Computed values

PBEsol predicts that wurtzite ZnO with Li on 16.7% of the cation sites and Sc on 16.7% of the cation sites (stress-free, one quasi-random Zn32Li8Sc8O48 cell, single domain) (remark: not checked against measurements) has a piezoelectric coefficient e33 of 2.34 C m⁻², a piezoelectric coefficient e31 of -0.53 C m⁻², a piezoelectric coefficient e15 of -0.39 C m⁻² and an e31,eff of a substrate-clamped thin film of -2.32 C m⁻².
r2SCAN predicts that an O atom (bonded to 1 In and 2 Ga; 3.99 Å from the defect) at an O vacancy (charge +2; the missing O was bonded to 2 In and 1 Ga; nearest metals In at 2.2 Å, Ga at 2.3 Å, In at 2.4 Å, In at 3.3 Å and Ga at 3.6 Å) in underdense amorphous InGaZnO4 of density 5.53 g/cm³ (remark: such values missed their lab check; a learned potential made the glass) has an oxygen-17 quadrupolar coupling C_Q of 5.56 MHz and an electric field gradient asymmetry parameter of 0.28.
r2SCAN+rVV10 predicts that rhodium cluster (n = 4) on a bare MgO(100) substrate (most favorable stacked or standing-up configuration) has a shortest intracluster Rh–Rh distance of 2.37 Å, a minimum distance to surface O atoms of 2.12 Å, an overall charge state of the cluster from Bader charge analysis of -0.47 e, a net spin magnetization of the cluster by Hirshfeld partitioning of 5.7 Bohr magnetons and a metal–support adhesion energy of the whole cluster, with the free cluster held in its adsorbed shape (positive if bound) of 3.48 eV.
PBE0-D3(BJ) gives gaseous TaF(OH)4 a total dipole moment of 0.08 D, an energy of the highest-lying occupied molecular orbital of -9.38 eV, a calculated ε_LUMO − ε_HOMO of 8.40 eV, a ZPE correction to the electronic energy of 145.3 kJ mol⁻¹, a standard-state entropy at 298 K of 389 J/(mol K) and a harmonic vibrational frequency of the most intense IR band of 634 cm⁻¹.
ωB97M-V//ωB97X-D3(BJ) gives gaseous AlMe2(NMe3) (name: dimethyl(trimethylamine)aluminium) a proportion of Al 3p character in the extra electron's orbital in the optimised anion structure of 42 %, a proportion of Al 3s character in the extra electron's orbital in the optimised anion structure of 30 %, a proportion of C 2p character in the extra electron's orbital in the optimised anion structure of 8 %, a proportion of H 1s character in the extra electron's orbital in the optimised anion structure of 6 %, a fraction of the relaxed anion's excess-electron orbital outside the occupied free-atom shells of 9 % and a root-mean-square orbital radius r_rms of the excess electron (relaxed anion) of 2.3 Å.
r2SCAN predicts that near-interfacial V_O defect containing 2 added F atoms, a-Al2O3 on a-InGaZn4O7 (a-Al2O3 side of interface 1, d = 0.1 Å) (remark: one site in one model; a nearby site is lower; a lower state of another sort isn't counted; a lower structure may be missing; not checked against measurements) has a ΔE_pass relative to F2 molecules, EF at mid-gap of a-InGaZn4O7 (negative = exothermic) of -7.32 eV and an energy of the passivation reaction with 2 HF that releases H2 (negative = exothermic), EF at midgap of amorphous InGaZn4O7 of -1.69 eV.
HSE06-D3(BJ)//r2SCAN+rVV10 predicts that the reaction [C5H7O2]* + WF6 → F* + [C5H7O2]WF5 at a full inhibitor layer of acetylacetone (enol) (bound by Hacac + NH2* → C5H7O2* + NH3; 3.4 per nm²) on amorphous Si3N4 with 4.3 NH2 and 4.3 NH per nm² (1.16 nm² cell) (remark: not checked against measurements; a higher saddle may lie on the way; an unconfirmed saddle; its edge-sharing tetrahedra may be unusually reactive; one patch of a glass that a learned potential made; the slab has a lower form) has a ΔETS (vs. separated reactants) of 3.06 eV and an activation energy from the adsorbed state of 3.40 eV.
transition-state theory on optB88-vdW//r2SCAN+rVV10 predicts that the reaction MoO2Cl2 → MoO2Cl* + Cl* on Ru(0001)-(1×1)-H with H in fcc sites (A = 1.01 nm², P = 10 Pa) (remark: r2SCAN+rVV10 missed its lab check on sticking probabilities; a lower path may exist; another reaction may be faster; the product can fall back, so it assumes a further step that takes 1 s) has a log10 of the net rate per site in s⁻¹ at 150 °C, ignoring competing reactions of -12.5, a log10 of the net rate per site in s⁻¹ at 250 °C, ignoring competing reactions of -12.6, a log10 of the net rate per site in s⁻¹ at 350 °C, ignoring competing reactions of -12.7 and a log10 of the net rate per site in s⁻¹ at 450 °C, ignoring competing reactions of -12.7.
HSE06 (relaxed in HSE06) gives amorphous indium zinc oxide (In:Zn = 5:1 in atomic ratio) with interstitial oxygen (site that at defect charge 0 hosts a peroxo group, with two O–In bonds of 2.16 and 2.24 Å from one O and two of 2.16 and 2.28 Å from the other) (remark: a learned potential made the glass; not checked against measurements, and a related check on crystals missed; the RPA puts such levels lower in energy; one site in one model; includes a lasting rearrangement of the glass) an Ec − ε(2-/0) of 0.39 eV.
PBEsol + Landauer transport gives the Σ27 (552)[1-10] symmetric tilt grain boundary in fcc Cu (remark: the same calculation in r2SCAN missed its lab check) a resistance-area product of 0.238 fΩ m², an average reflection probability R of 21.5 % and a Landauer G/A of 0.9034 ×10¹⁵ S/m².
r2SCAN ΔSCF on r2SCAN+rVV10 geometries predicts that a Cl atom (in Cl3Ti; bonded to Ti, and to Ru of the surface; one of 3 alike) of reacted TiCl4 (split into Cl3Ti (on Al and Ru) and Cl (on Al and Ru)) on RuAl(110) (clean surface) (surface coverage 1.00 nm⁻²) (remark: its lab check passed, but had no case like this; other products may be lower) has a BE(Cl 2p3/2) relative to the Fermi edge with single-line experimental calibration of 198.71 eV.
r2SCAN+rVV10//rev-vdW-DF2 predicts that the reaction Al(C2H5)(hfac)* → Al(C2H5)* + hfac* on Al-terminated θ-CuAl2(001) (hfac: hexafluoroacetylacetonate) (remark: this method puts whole depositions too far uphill; the surface itself rearranges) has a reaction energy with each species adsorbed separately of 0.50 eV.
r2SCAN ΔSCF on HSE06 geometries predicts that an O atom (bonded to 3 Al at 1.72 to 1.83 Å; 4.7 Å into the amorphous Al2O3 from the interface) in a stack of amorphous Al2O3 on amorphous SiO2 (remark: atoms' shifts narrowly missed their lab check; one small model of the interface) has an O 1s BE shift (reference: mean peak position inside the amorphous Al2O3 film) of -0.61 eV.
r2SCAN+rVV10 predicts that a bilayer of WSSe (Se-W-S from the bottom) on MoSe2 with its upper layer shifted 5/6 of the cell's long diagonal from AbA AbA stacking (sites lettered from the bottom, anions in capitals, strained to a common lattice, AbA BcB is at 1/3) (remark: not checked against measurements) has a total energy minus that of the AbA BcB stacking sequence of 40.66 meV per unit cell, an interlayer gap Δz between the interfacial atomic planes of 3.632 Å and a potential step ΔV (upper minus lower vacuum) of -671.4 mV.
HISS gives an O vacancy with added H near the interface of amorphous Al2O3 on bixbyite In2O3(001) (1.9 Å into the amorphous Al2O3 from interface 1) (remark: one site in one model; shallow levels aren't counted; the passivant doesn't stay bonded at the defect; includes a wider rearrangement of the stack; its depth differs with its charge) a charge state stable throughout the bixbyite In2O3 bandgap of 3 e.
PBE0-D3(BJ)//ωB97X-D3(BJ) predicts that the gas-phase silylation In(CH3)3 + SiHCl3 → In(SiCl3)(CH3)2 + CH4 (remark: not checked against measurements) has a H(TS) − H(separated reactants) at 298 K on the singlet (S = 0) surface of 109.0 kJ mol⁻¹.
r2SCAN+rVV10 with HSE06 band edges gives C in an interstitial position (C_i) in 1T-hafnium(IV) sulfide (remark: a lower state may be missing; a further charge may be stable) a most positive thermodynamically stable charge state of 4 e and a lowest stable charge state of -2 e.
ωB97M-V//ωB97X-D3(BJ) gives the reaction Mo(CO)2(N2)(g) + e⁻ → Mo(CO)2⁻(g) + N2⁺(g) + e⁻ (remark: not checked against measurements; unsure, as CCSD(T) disagrees) a minimum energy thermochemically required for the reaction at 0 K of 16.00 eV.
r2SCAN molecular dynamics predicts that one impact of a neutral 75 eV Ar atom on bare Si(100), with buckled dimers (p(2×2)) (incident along the normal, aimed at a point 0.1 Å from the highest Si atom, on a line that passes 0.10 Å from Si at the top and 1.82 Å from Si 1.4 Å below the top, slab at 0 K, depths below the host's highest atom, negative above it) (remark: one trajectory, not a mean) has a projectile kinetic energy at 0.7 fs of 74.99 eV, a projectile kinetic energy at 4.1 fs of 74.81 eV, a projectile kinetic energy at 7.5 fs of 73.90 eV, a projectile kinetic energy at 11 fs of 70.91 eV, a projectile kinetic energy at 14.7 fs of 46.03 eV and a projectile kinetic energy at 16.4 fs of 21.25 eV.
HSE06 on r2SCAN geometries gives an O atom (bonded to 3 In; 3.14 Å from the defect) at an O vacancy holding two H (charge +2; as one H on metal and a hydroxyl; the missing O was bonded to 3 In and 1 Ga; nearest metals In at 2.2 Å, In at 2.2 Å, In at 2.3 Å, Ga at 2.4 Å and In at 3.1 Å) in a-In–Ga–Zn–O with cation ratio In:Ga:Zn = 4:1:1 (remark: such values missed their lab check; a learned potential made the glass) an oxygen-17 quadrupolar coupling C_Q of 5.78 MHz.
r2SCAN+rVV10 predicts that the clean Ir(100) surface after uptake of 10.2 H atoms/nm² (cell area 1.18 nm²) (remark: this method missed its lab check on level shifts) has an E_vac − EF of 5.65 eV and a modification-induced work function change, ΔΦ of -0.09 eV.
PBEsol with a finer k-mesh on r2SCAN+rVV10 geometries predicts that a shorted SrRuO3(001)/PbTiO3(001)/SrRuO3(001) MFM stack (tetragonal P4mm ferroelectric, SrO electrode termination) (TiO2-terminated film of 17 cation planes, cubic perovskite SrRuO3 electrodes coherently strained to the film, sharp interfaces, monodomain) (remark: the same calculation in r2SCAN+rVV10 missed its lab check; sensitive to spin; carriers spilled into the film in r2SCAN+rVV10, so barriers and fields reflect a pinned band edge, not the interface; includes any change in the interface's bonding) has a switching-induced shift of the electron injection barrier (P away from minus toward the electrode) of 1.23 eV.
RPBE on rescaled rev-vdW-DF2 geometries gives Hf substituting for one Si atom in the outermost atomic layer of Si-terminated NbSi2(10-12) (remark: the same calculation in rev-vdW-DF2 missed its lab check on pure metals) a substitution energy of Hf for Si relative to bulk Hf and bulk Si of 1.18 eV and a segregation energy relative to the equivalent site 4.1 Å below the surface (negative if this site is favored) of -0.33 eV.
rev-vdW-DF2 predicts that an adlayer of NH2 on Si-terminated CoSi2(111) (1.12 nm² cell) (remark: not checked against measurements) has an average formation energy per adsorbed species at 0.9 per square nanometre, relative to NH3 and H2 in the gas phase of -0.86 eV, an average formation energy per adsorbed species at 3.6 per square nanometre, relative to NH3 and H2 in the gas phase of -0.74 eV, an average formation energy per adsorbed species at 5.4 per square nanometre, relative to NH3 and H2 in the gas phase of -0.70 eV and an average formation energy per adsorbed species at 8.1 per square nanometre, relative to NH3 and H2 in the gas phase of -0.67 eV.
harmonic transition-state theory on optB88-vdW//rev-vdW-DF2 gives the reaction TaBr* → Ta* + Br* on N-terminated ε-TaN(10-11) (remark: the same calculation in rev-vdW-DF2 missed its lab check on barriers) a log10 k_fwd (s⁻¹) at 200 °C of 6.6, a log10 k_fwd (s⁻¹) at 300 °C of 7.7, a log10 k_fwd (s⁻¹) at 400 °C of 8.4 and a log10 of the backward rate constant in site⁻¹ s⁻¹ at 300 °C and unit coverages of 11.1.
optB88-vdW//rev-vdW-DF2 gives the reaction CH3NH2* → CH2NH2* + H* on Si-terminated tetragonal WSi2(112) (remark: not checked against measurements) a reaction energy with each species adsorbed separately of -0.05 eV.
r2SCAN+rVV10 predicts that Zr(NEtMe)4 adsorbed on fluorinated wurtzite ZnO(10-10), with 11.9 F per nm² (molecularly adsorbed at 0.50 per nm²) (remark: not checked against measurements; the surface is metastable, as it has a lower form; a bond of the surface opens) has an adsorption energy (negative if bound) of -3.05 eV.
ωB97M-V//PBE0-D3(BJ) gives the gas-phase reaction BH3 + H2S → BH2(SH) + H2 (remark: not checked against measurements) a reaction enthalpy ΔHr at T = 298 K of -86.9 kJ mol⁻¹, a G(products) − G(reactants) at 298 K and 1 bar of -81 kJ mol⁻¹, a G(products) − G(reactants) at 500 K and 1 bar of -78 kJ mol⁻¹ and a G(products) − G(reactants) at 700 K and 1 bar of -76 kJ mol⁻¹.
transition-state theory with Eckart tunneling on r2SCAN-D4//ωB97X-D3(BJ) gives the gas-phase reaction MoO2Br2 + HOSiH2OSiH2OH → MoO2(OSiH2OSiH2OH)Br + HBr (second reactant: a molecular model of a pair of neighbouring silanols; surface modeled: silica) (remark: not checked against measurements; a proton relay through the neighboring OH wasn't searched, and can be far lower; another of the model's groups binds in the highest saddle, which may lie too low) a base-10 logarithm of the limiting high-pressure rate constant k∞ in cm³ molecule⁻¹ s⁻¹ at 100 °C of -17.0, a base-10 logarithm of the limiting high-pressure rate constant k∞ in cm³ molecule⁻¹ s⁻¹ at 200 °C of -16.9, a base-10 logarithm of the limiting high-pressure rate constant k∞ in cm³ molecule⁻¹ s⁻¹ at 300 °C of -16.9 and a base-10 logarithm of the limiting high-pressure rate constant k∞ in cm³ molecule⁻¹ s⁻¹ at 400 °C of -16.8.
HSE06 on r2SCAN geometries predicts that the arsenic vacancy in the gallium core of the 30° Shockley partial in gallium monoarsenide (GaAs) in F-43m (Burgers vector 1/6⟨112⟩, line along ⟨110⟩, glide plane (111), core structure: glide set, with its core atoms paired along the line, one defect per 16.0 Å of line) (remark: the same calculation in r2SCAN missed its lab check in Si; includes the potential of a charged line, which depends on the cell) has a segregation energy to the dislocation with EF at VBM + 0.42 eV, sign chosen so that positive means attraction of 1.16 eV and a segregation energy to the dislocation with EF at VBM + 1.27 eV, sign chosen so that positive means attraction of 0.88 eV.
r2SCAN with HSE06 band edges gives B in an interstitial position (B_i) in hexagonal germanium(IV) oxide (remark: a lower state may be missing; not converged with the cell's size; an unsure finite-size correction; the host's gap may be too narrow; the carriers probably lie mostly on the host's atoms; the guest may have taken a host atom's site) an ε(+/3+) − Ev of 2.15 eV and an Ec − ε(+/3+) of 3.34 eV.
r2SCAN+rVV10 with HSE06 band edges gives Ni on Mo's site in 2H-MoS2 in P63/mmc (remark: less sure for a partly filled d or f shell; a charge may not be stable; a lower state may be missing; this method missed its lab check) an ε(2-/-) − Ev of 1.25 eV and an Ec − ε(2-/-) of 0.23 eV.